Crystal; System; Method; Remark; Base-10 logarithm of the limiting high-pressure rate constant k∞ in cm³ molecule⁻¹ s⁻¹ at 100 °C; Base-10 logarithm of the limiting high-pressure rate constant k∞ in cm³ molecule⁻¹ s⁻¹ at 200 °C; Base-10 logarithm of the limiting high-pressure rate constant k∞ in cm³ molecule⁻¹ s⁻¹ at 300 °C; Base-10 logarithm of the limiting high-pressure rate constant k∞ in cm³ molecule⁻¹ s⁻¹ at 400 °C
gas-phase reaction SiCl(CH3)3 + SiH(NH2)3 → SiH(CH3)3 + SiCl(NH2)3; "second reactant: a molecular model of a hydride on nitride; surface modeled: silicon nitride"; transition-state theory with Eckart tunneling on PBE0-D3(BJ)//ωB97X-D3(BJ); not checked against measurements; -34.5; -30.4; -27.8; -25.9
RhCl(CO)2 + CH4 → RhH(CH3)Cl(CO)2 (gas phase, oxidative addition); -; transition-state theory with Eckart tunneling on CCSD(T)//ωB97X-D3(BJ); "the same calculation in ωB97M-V missed its lab check on rates; may be far slower at low pressure; its basis overbinds saddles with such heavy atoms, so the barrier is probably too low"; -21.3; -19.5; -18.3; -17.4